Calculated properties

Task: estimate the r²SCAN on HSE06 geometries result for a pair made of a substitutional La impurity at the Al site and a substitutional Mg impurity at the Al site (La_Al–Mg_Al) in alpha-Al₂O₃ (0 charge state, S = 1/2, symmetry close to C1).
Answer: integrated spin density summed over all Al sites -0.01 electrons, integrated spin density summed over all La sites 0.04 electrons, integrated spin density summed over all Mg sites 0.00 electrons and integrated spin density summed over all O sites 0.97 electrons

Task: estimate the hybrid DFT (HSE06) result for Be on Al's site next to S on N's site in wurtzite AlN (space group P63mc) (charge +1, spin 1/2, about Cs symmetry).
Answer: integrated spin density summed over all Al sites 0.01 electrons, integrated spin density summed over all Be sites 0.01 electrons, integrated spin density summed over all N sites 0.95 electrons and integrated spin density summed over all S sites 0.04 electrons